Calculated properties

compound; symmetry; method; electronic density of states near the Fermi level (within about 0.2 eV) [states/eV per atom]; Fermi velocity averaged over the Fermi surface [10⁵ m/s]
WAs; I41md; SCAN; 0.577; 4.398